First-principles data

formula, space group, functional, energy of formation [eV per atom]
Zr3Ge3N8, R3, PET-OMat-S+D3(BJ) (machine-learned potential), -0.76
CdV2As2O10, Fdd2, PBE+U, -1.97